First-principles data

Ca5Ti2N6 (C2/c, monoclinic) was studied in r2SCAN meta-GGA, where its mean atomic volume equals 16 Å³/atom.

AgIn2SbTe2 (I-4m2, tetragonal) was studied in derived from HSE06, and from the study of doping limits (r2SCAN+rVV10, against HSE06's band edges), where its width of the Fermi-level window between the doping limits equals 0.53 eV.